Computed values

According to rev-vdW-DF2, Hf2TiAl in P4/mmm has a V/N of 18.7 Å³ per atom.
At the DFT-r2SCAN level, RbOsF<sub>6</sub> in R-3m, no. 166 shows a V/N of 16.5 Å³ per atom.
At the DFT-PBEsol level, LiYS<sub>2</sub> in P4/mmm, no. 123 shows a V/N of 19.6 Å³ per atom.
According to DFT-PBEsol, MgCu<sub>2</sub>GeTe<sub>3</sub>Se in Cm, no. 8 has a V/N of 26.4 Å³ per atom.
According to DFT-HSE06, CaPb<sub>2</sub>SnTe<sub>4</sub> in P2/m, no. 10 (-1.2% strain applied along the [001] axis) has a V/N of 33.5 Å³ per atom.
According to DFT-r2SCAN, Ag<sub>2</sub>GaScS<sub>4</sub> in I-4, no. 82 has a V/N of 22.8 Å³ per atom.
At the SOGGA level, ordered HgS₀.₂Se₀.₂Te₀.₆ in R3m, no. 160 (-2% uniaxial strain along [0001]) shows a V/N of 30.9 Å³ per atom.
At the DFT-HSE06 level, TaPt in P4/mmm shows a V/N of 16.0 Å³ per atom.
According to PET-MAD-S 1.6 (machine-learned potential), Ag<sub>2</sub>MgGeSeTe<sub>3</sub> in Cm, no. 8 has a V/N of 30.3 Å³ per atom.
According to r²SCAN+D3(BJ)+SOC, BaSrS<sub>2</sub>O<sub>8</sub> in R-3, no. 148 has a V/N of 14.3 Å³ per atom.
According to PET-OMat-S (machine-learned potential), SrNiRuSiGe in C2221 has a V/N of 18.2 Å³ per atom.
At the DFT-HSE06 level, FrK3I4 in Cmmm shows a V/N of 50.1 Å³ per atom.